Formula, Symmetry, Case, Theory, Remark, Result, expt.
HfTiO4, Pca21, -, r2SCAN, -, ρ_calc 7.19 g/cm³; E_hull (compound itself excluded from the hull) 51 meV atom⁻¹; cohesive energy per atom 7.25 eV/atom, HfTiO4 (Pbcn): density 7.21 g/cm³
ScRh3B, Pm-3m, -, r2SCAN, -, ρ_calc 8.84 g/cm³; cohesive energy per atom 6.11 eV/atom; density of states at the Fermi energy 0.679 per eV per atom, -
NbMo2C2, Cmcm, -, PBEsol, -, net magnetic moment μ 0.0 μB per atom, -
rhombohedral Ir4Rh, R-3m, -, r2SCAN, -, volume per atom 14 Å³/atom, -
hexagonal Ba2Ge3Sn3, P-6m2, -, r2SCAN, -, ΔE_f -0.4 eV/atom, -
LaSn3, R-3m, (02-21) surface, LDA, -, WF 3.9 eV, -
HgTe2, Pa-3, (511) surface, r2SCAN+rVV10, perhaps lowered by a distortion, surface energy per unit area 0.3 J/m^2, -
orthorhombic BrGaTe, Cmc21, -, HSE06+D3, -, net magnetic moment μ 0.0 μB per atom, -
β-gallium oxide, -, -, r2SCAN, -, ρ_calc 5.93 g/cm³; E_hull (compound itself excluded from the hull) -335 meV atom⁻¹; cohesive energy per atom 4.93 eV/atom, "density 5.88 g/cm³ (β, X-ray density), cohesive energy 4.94 eV per atom (heats of formation)"
hexagonal Hg5NaPd3, P6/mmm, -, r2SCAN, -, maximum zone-center phonon frequency without the nonanalytic correction 215 cm⁻¹; minimum optical vibrational frequency -12 cm⁻¹, -
tetragonal Cu2Se4TiZn, I-42m, -, r2SCAN, -, net magnetic moment μ 0.0 μB per atom, -
FeAl3N4, P-43m, temperature: 300, Boltzmann equation in r2SCAN, without scattering by spins, "orientation-averaged phonon thermal conductivity at 300 K from r²SCAN Boltzmann transport calculations 136.55 W/(m·K); lowest directional κ_L at 300 K (r2SCAN, phonon BTE) 136.55 W/(m·K); lattice thermal conductivity anisotropy ratio κ_max/κ_min at 300 K (BTE, r2SCAN) 1.00", -
hexagonal K3ORb, P63/mmc, -, PBEsol, -, ΔE_f -0.6 eV/atom, -
rhombohedral KS2Sc, R-3m, (10-14)-oriented surface, r2SCAN+rVV10, -, ionization potential (IP) 4.9 eV, -
monoclinic Cd2CuGaS4, Cm, -, r2SCAN, -, computed lowest direct bandgap 0.28 eV, -
YRe2AlC, Cmcm, (110) surface, r2SCAN, -, WF 3.5 eV, -
trigonal Li5NaS6Zn3, P31m, -, r2SCAN, -, lowest eigenvalue of the piezoelectric strain tensor d_3jk (field along polar axis 3) 0.0 pC/N; highest piezoelectric charge constant in shear 54.8 pC/N; largest squared coupling factor of the thickness-shear mode 24.4 %, -
tetragonal AlIrO6Te, P-421m, -, HSE06, -, net magnetic moment μ 0.0 μB per atom, -
cubic Al3La3O12Sc2, Ia-3d, -, HSE06, -, computed VBM–CBM gap 5.4 eV, -
monoclinic MgP4Si2Zn, Pc, -, r2SCAN+rVV10, -, volume per atom 20 Å³/atom, -
MgAl3, R-3m, (10-17) surface, r2SCAN, -, surface energy per unit area 0.8 J/m^2, -
tetragonal Mn2N4WZn, I-4, temperature: 300, HSE06, without scattering by spins, "phonon thermal conductivity in the direction of highest conductivity at 300 K from HSE06 Boltzmann transport calculations 33.72 W/(m·K); mean phonon thermal conductivity κ_ph at 300 K for isotopically pure material (Boltzmann transport, HSE06) 34.48 W/(m·K); κ_ph(300 K) along a from HSE06 Boltzmann transport calculations 33.72 W/(m·K); HSE06 phonon thermal conductivity in the b direction at 300 K from Boltzmann transport theory 33.72 W/(m·K); lattice thermal cond. κ_latt ∥ c (T = 300 K, HSE06, Boltzmann eq.) 31.76 W/(m·K)", -
trigonal H4Lu2O2Sr, P-3m1, -, r2SCAN, -, electron effective mass for density of states calculations 1.83 m0; density of states effective mass of holes m_dh 1.24 m0; minimum energy separation to the next conduction band for states near the CBM 1.82 eV; electron effective mass in the lightest direction 0.83 m0; largest principal value of the conduction-band effective mass tensor 1.02 m0; splitting between the spin-up and spin-down conduction band minima 0.00 eV, -
Cu4CdZnSn2S8, P-42m, -, HSE06, -, computed VBM–CBM gap 1.2 eV, -